Calculated properties

GePtTa (P4/nmm, no. 129) by r2SCAN+rVV10 → electronic DOS in a window of about ±0.2 eV centered on the Fermi energy 0.642 states/eV per atom
N2TiZr (R-3m, no. 166) by PBEsol → electronic DOS in a window of about ±0.2 eV centered on the Fermi energy 0.388 states/eV per atom, mean Fermi velocity ⟨vF⟩ 6.795 10⁵ m/s, energy per atom referenced to the P-6m2 structure -84.27 meV per atom
Be2CLi2Te (P4mm, no. 99), at 5 GPa by r2SCAN+D3(BJ) → electronic DOS in a window of about ±0.2 eV centered on the Fermi energy 0.153 states/eV per atom
FePd (Pm-3m, no. 221) by r²SCAN (remark: not the ground state) → electronic DOS in a window of about ±0.2 eV centered on the Fermi energy 1.051 states/eV per atom, mean Fermi velocity ⟨vF⟩ 3.366 10⁵ m/s, degree of spin polarisation around EF -75.80 %, largest single-site spin moment (m_max) 3.337 Bohr magnetons; vs observed: FePd (CuAuI type, P4/mmm): ordered moment 2.85 μB (for Fe)
GdGe2Ru2 (I4/mmm, no. 139) by r²SCAN → electronic DOS in a window of about ±0.2 eV centered on the Fermi energy 0.478 states/eV per atom, degree of spin polarisation around EF -4.19 %, largest single-site spin moment (m_max) 6.832 Bohr magnetons
Cl6Cs2W (Fm-3m, no. 225), on the lattice of Rb2WCl6 by PBE → electronic DOS in a window of about ±0.2 eV centered on the Fermi energy 1.359 states/eV per atom, shear modulus (VRH average) 7.00 GPa, modulus of elasticity (Hill average) 18.35 GPa, C11 22.65 GPa, C12 12.85 GPa, C44 8.89 GPa
epsilon-NNi3 by WC → electronic DOS in a window of about ±0.2 eV centered on the Fermi energy 0.597 states/eV per atom
cubic antiperovskite CNi3Zn, on the lattice of MgCNi3 by PBEsol → electronic DOS in a window of about ±0.2 eV centered on the Fermi energy 0.858 states/eV per atom, largest single-site spin moment (m_max) 0.000 Bohr magnetons
LaTl2 (P63/mmc, no. 194) by PBE+D3(BJ) → electronic DOS in a window of about ±0.2 eV centered on the Fermi energy 0.584 states/eV per atom
Ti2CoCu (P4/mmm), +2% biaxial strain in the (100) plane by r²SCAN (remark: doubtful) → electronic DOS in a window of about ±0.2 eV centered on the Fermi energy 0.765 states/eV per atom, mean Fermi velocity ⟨vF⟩ 3.107 10⁵ m/s, largest single-site spin moment (m_max) 1.444 Bohr magnetons
CsSSeTi (Pmm2, no. 25) by PBE → electronic DOS in a window of about ±0.2 eV centered on the Fermi energy 0.616 states/eV per atom, mean Fermi velocity ⟨vF⟩ 1.155 10⁵ m/s, degree of spin polarisation around EF 99.81 %, largest single-site spin moment (m_max) 0.992 Bohr magnetons
MgTiCl3 (Cmcm), on the lattice of MgZrCl3 by PBEsol → electronic DOS in a window of about ±0.2 eV centered on the Fermi energy 0.620 states/eV per atom, degree of spin polarisation around EF 75.12 %, largest single-site spin moment (m_max) 2.078 Bohr magnetons
CoCu (Pmmn, no. 59) by RPBE → electronic DOS in a window of about ±0.2 eV centered on the Fermi energy 0.867 states/eV per atom, degree of spin polarisation around EF -60.26 %, largest single-site spin moment (m_max) 1.554 Bohr magnetons
CoFe6Pd (Amm2, no. 38), on the lattice of Fe6CoNi by SCAN → electronic DOS in a window of about ±0.2 eV centered on the Fermi energy 0.409 states/eV per atom, degree of spin polarisation around EF -36.53 %, largest single-site spin moment (m_max) 2.865 Bohr magnetons
AuInS (Cmme, no. 67) by PBE+D3(BJ) (remark: doubtful: it relaxed to a cell whose proportions differ from the given one's by over 8%) → electronic DOS in a window of about ±0.2 eV centered on the Fermi energy 0.218 states/eV per atom
C2NbTa (P-6m2, no. 187), +1.6% biaxial strain in the (0001) plane by LDA → electronic DOS in a window of about ±0.2 eV centered on the Fermi energy 0.428 states/eV per atom, mean Fermi velocity ⟨vF⟩ 6.341 10⁵ m/s, energy relative to the unstrained structure 11.86 meV per atom, average in-plane stress (tensile positive) 8.975 GPa
Nb3P4Ta (P3m1, no. 156) by PBE (remark: doubtful) → electronic DOS in a window of about ±0.2 eV centered on the Fermi energy 0.401 states/eV per atom
GaPbPt6 (P4/mmm, no. 123) by LDA → electronic DOS in a window of about ±0.2 eV centered on the Fermi energy 0.512 states/eV per atom
Cr3P2Ru3 (Pm, no. 6) by LDA → electronic DOS in a window of about ±0.2 eV centered on the Fermi energy 0.844 states/eV per atom
ReSnTe4 (P-6m2, no. 187) by optB88-vdW → electronic DOS in a window of about ±0.2 eV centered on the Fermi energy 0.759 states/eV per atom
Bi2O6PbRu (Pmm2, no. 25) by r²SCAN → electronic DOS in a window of about ±0.2 eV centered on the Fermi energy 0.192 states/eV per atom
AlAuGa (F-43m, no. 216), +4.5% biaxial strain in the (001) plane by SCAN → electronic DOS in a window of about ±0.2 eV centered on the Fermi energy 0.291 states/eV per atom, mean Fermi velocity ⟨vF⟩ 10.90 10⁵ m/s
MoN2Ti (P4/mmm, no. 123) by WC → electronic DOS in a window of about ±0.2 eV centered on the Fermi energy 0.574 states/eV per atom, mean Fermi velocity ⟨vF⟩ 5.589 10⁵ m/s
GeSiSn2 (R3m, no. 160) by r²SCAN → electronic DOS in a window of about ±0.2 eV centered on the Fermi energy 0.144 states/eV per atom
CrN5Ti2Zr2 (Immm, no. 71), +4.5% uniaxial strain along [100] by PBEsol → electronic DOS in a window of about ±0.2 eV centered on the Fermi energy 0.416 states/eV per atom, degree of spin polarisation around EF 7.61 %, largest single-site spin moment (m_max) 2.497 Bohr magnetons, energy relative to the unstrained structure 24.52 meV per atom, uniaxial normal stress (compression negative) 16.89 GPa
MoPtSi4Ti2 (Pm, no. 6) by PBE → electronic DOS in a window of about ±0.2 eV centered on the Fermi energy 0.656 states/eV per atom
Pt2Ge (P63/mmc) by r²SCAN (remark: doubtful: the k-mesh, or the interpolation on it, may be too coarse) → electronic DOS in a window of about ±0.2 eV centered on the Fermi energy 0.475 states/eV per atom
CrTaTe4 (P-6m2, no. 187) by r²SCAN (remark: doubtful: the cells may be in different spin or electronic states, so their differences needn't come from the stated change) → electronic DOS in a window of about ±0.2 eV centered on the Fermi energy 0.733 states/eV per atom
bcc In by PBE → electronic DOS in a window of about ±0.2 eV centered on the Fermi energy 0.470 states/eV per atom, mean Fermi velocity ⟨vF⟩ 14.52 10⁵ m/s, C11 35.78 GPa, C12 36.67 GPa, C44 9.49 GPa
GePb (P-3m1, no. 164) by SCAN → electronic DOS in a window of about ±0.2 eV centered on the Fermi energy 0.533 states/eV per atom, mean Fermi velocity ⟨vF⟩ 7.446 10⁵ m/s
fcc Ru by r²SCAN → electronic DOS in a window of about ±0.2 eV centered on the Fermi energy 1.042 states/eV per atom, mean Fermi velocity ⟨vF⟩ 7.072 10⁵ m/s, shear modulus (VRH average) 198.3 GPa, modulus of elasticity (Hill average) 496.7 GPa, C11 507.4 GPa, C12 247.8 GPa; vs observed: Ru (P63/mmc): shear modulus 176 GPa; Ru (hcp, P63/mmc): Young's modulus 432 GPa
Al3MnO6 (R3, no. 146) by PBE → electronic DOS in a window of about ±0.2 eV centered on the Fermi energy 0.441 states/eV per atom, degree of spin polarisation around EF 100 %, largest single-site spin moment (m_max) 3.656 Bohr magnetons